{"compound": "amorphous SiO₂ with 4.1×10¹⁴ OH/cm²", "system": "reaction O-[C5H13O2Si]* + HfCp2Me2 → O-Hf(C5H5)2Me* + [C5H13O2Si]Me (HfCp2Me2 = bis(cyclopentadienyl)dimethylhafnium) at a full inhibitor layer of trimethoxy(propyl)silane (bound by Si(nPr)(OMe)3 + H* → SiC5H13O2* + CH4O; 2.8 per nm²), less one molecule per cell,, cell footprint 1.45 nm²", "method": "HSE06-D3(BJ)//r2SCAN+rVV10", "remark": "not checked against measurements; a higher saddle may lie on the way; from a constrained structure, not a true saddle; one patch of a glass that a learned potential made; the slab has a lower form", "ETS − E(separated reactants) [eV]": 1.68, "transition-state energy relative to the adsorbed state [eV]": 2.52}